| Compound | Symmetry | Case | Method | Remark | Result |
|---|---|---|---|---|---|
| Rb2RuF6 | P-3m1 | - | CHGNet 0.3.0 (machine-learned potential) | - | arithmetic mean of the Voigt and Reuss shear moduli 10.68 GPa; Young's modulus (Voigt–Reuss–Hill average) 27.93 GPa; c11 39.21 GPa; c12 17.36 GPa; c13 17.38 GPa; c33 34.82 GPa |
| Au2In2S3Te | C2 | - | r2SCAN meta-GGA | - | arithmetic mean of the Voigt and Reuss shear moduli 12.40 GPa; Young's modulus (Voigt–Reuss–Hill average) 31.50 GPa; Poisson's ratio from the Hill-averaged bulk and shear moduli 0.270; polycrystalline longitudinal elastic wave velocity vl 2.450 km s⁻¹; polycrystalline transverse sound velocity 1.376 km s⁻¹ |
| Y2AsSb | P3m1 | - | MACE-MPA-0 (machine-learned potential) | - | arithmetic mean of the Voigt and Reuss shear moduli 40.82 GPa; Young's modulus (Voigt–Reuss–Hill average) 101.3 GPa; c11 106.3 GPa; c12 35.08 GPa; c13 45.81 GPa; c33 126.2 GPa |
| AgCd2InSe4 | Cm | - | PET-MAD-S 1.6 (machine-learned potential) | - | arithmetic mean of the Voigt and Reuss shear moduli 12.53 GPa; Young's modulus (Voigt–Reuss–Hill average) 34.34 GPa; Poisson's ratio from the Hill-averaged bulk and shear moduli 0.371; polycrystalline longitudinal elastic wave velocity vl 3.307 km s⁻¹; polycrystalline transverse sound velocity 1.499 km s⁻¹; θD^el 164.9 K |
| VSi3C4 | R3m | - | SevenNet-l3i5 (machine-learned potential) | - | arithmetic mean of the Voigt and Reuss shear moduli 77.15 GPa; Young's modulus (Voigt–Reuss–Hill average) 205.4 GPa; c11 351.2 GPa; c12 139.6 GPa; c13 128.5 GPa; c33 334.1 GPa |
| MnGeSb2O8 | Cmmm | - | SevenNet-l3i5 (machine-learned potential) | not the ground state | arithmetic mean of the Voigt and Reuss shear moduli 79.72 GPa; Young's modulus (Voigt–Reuss–Hill average) 205.8 GPa; Poisson's ratio from the Hill-averaged bulk and shear moduli 0.291; polycrystalline longitudinal elastic wave velocity vl 6.745 km s⁻¹; polycrystalline transverse sound velocity 3.664 km s⁻¹; θD^el 537.2 K |
| MnZn3Te2Se2 | Cmm2 | using the MnNi3Te2Se2 cell parameters | r2SCAN meta-GGA | - | arithmetic mean of the Voigt and Reuss shear moduli 36.30 GPa; Young's modulus (Voigt–Reuss–Hill average) 95.30 GPa; maximum atom-resolved spin moment 4.143 μB; Poisson's ratio from the Hill-averaged bulk and shear moduli 0.313; polycrystalline longitudinal elastic wave velocity vl 4.467 km s⁻¹; polycrystalline transverse sound velocity 2.331 km s⁻¹ |
| RbPbBi | P63mc | - | DFT (PBEsol) | - | arithmetic mean of the Voigt and Reuss shear moduli 9.48 GPa; Young's modulus (Voigt–Reuss–Hill average) 24.35 GPa; c11 32.66 GPa; c12 15.80 GPa; c13 12.23 GPa |
| Cd5ZnSe5Te | P3 | - | Stillinger-Weber (force field) | - | arithmetic mean of the Voigt and Reuss shear moduli 29.21 GPa; Young's modulus (Voigt–Reuss–Hill average) 74.33 GPa; c11 95.02 GPa; c12 36.18 GPa; c13 31.83 GPa; c33 99.41 GPa |
| LiReO4 (lithium rhenate(VII)) | I41cd | - | r2SCAN meta-GGA | - | arithmetic mean of the Voigt and Reuss shear moduli 11.37 GPa; Young's modulus (Voigt–Reuss–Hill average) 30.27 GPa; c11 42.96 GPa; c12 17.08 GPa; c13 27.27 GPa |
| NaSnH | P21/m | - | PET-OMat-S (machine-learned potential) | - | arithmetic mean of the Voigt and Reuss shear moduli 10.72 GPa; Young's modulus (Voigt–Reuss–Hill average) 26.87 GPa; Poisson's ratio from the Hill-averaged bulk and shear moduli 0.253; polycrystalline longitudinal elastic wave velocity vl 3.018 km s⁻¹; polycrystalline transverse sound velocity 1.735 km s⁻¹; θD^el 204.2 K |
| AlB6As7 | R3 | - | SOGGA | - | arithmetic mean of the Voigt and Reuss shear moduli 101.3 GPa; Young's modulus (Voigt–Reuss–Hill average) 240.6 GPa; c11 272.8 GPa; c12 58.96 GPa; c13 49.83 GPa |
| IrCoZn2 | P4/mmm | - | MACE-MPA-0 (machine-learned potential) | doubtful: it relaxed to a cell whose proportions differ from the given one's by over 8% | arithmetic mean of the Voigt and Reuss shear moduli 69.80 GPa; Young's modulus (Voigt–Reuss–Hill average) 183.8 GPa; c11 215.9 GPa; c12 142.4 GPa; c13 144.4 GPa; c33 207.5 GPa |
| Sr2LuNbO6 | C2/m | - | MACE-MPA-0 (machine-learned potential) | - | arithmetic mean of the Voigt and Reuss shear moduli 71.69 GPa; Young's modulus (Voigt–Reuss–Hill average) 183.1 GPa; Poisson's ratio from the Hill-averaged bulk and shear moduli 0.277; polycrystalline longitudinal elastic wave velocity vl 6.067 km s⁻¹; polycrystalline transverse sound velocity 3.371 km s⁻¹; θD^el 461.7 K |
| Y6Rh2Al5SnGe4 | Amm2 | - | SevenNet-l3i5 (machine-learned potential) | - | arithmetic mean of the Voigt and Reuss shear moduli 37.57 GPa; Young's modulus (Voigt–Reuss–Hill average) 99.39 GPa; Poisson's ratio from the Hill-averaged bulk and shear moduli 0.323; polycrystalline longitudinal elastic wave velocity vl 4.941 km s⁻¹; polycrystalline transverse sound velocity 2.528 km s⁻¹; θD^el 309.9 K |
| Hg4Sn4S2Te5Se | P2/m | - | PET-OMat-S (machine-learned potential) | - | arithmetic mean of the Voigt and Reuss shear moduli 5.76 GPa; Young's modulus (Voigt–Reuss–Hill average) 16.57 GPa; Poisson's ratio from the Hill-averaged bulk and shear moduli 0.439; polycrystalline longitudinal elastic wave velocity vl 2.641 km s⁻¹; polycrystalline transverse sound velocity 0.872 km s⁻¹; θD^el 97.04 K |